crystal, space group, system, method, result
Al2CS, R3m, +1% uniaxial strain along [11-20], PET-OMAD-S (machine-learned potential), strain energy 0.885 meV/atom; tension-positive uniaxial stress 1.813 GPa
TaMo2N3, P-3m1, -, PBEsol, average volume per atom 10.1 Å3/atom